Calculated properties

non-polar orthorhombic (Pbcn) HfO2, clamped to the polar phase's (011) plane at +1% biaxial strain, in its own lowest orientation; HSE06 on r2SCAN+rVV10 geometries (remark: not checked against measurements); energy above the polar Pca2_1 film: 72.4 meV per formula unit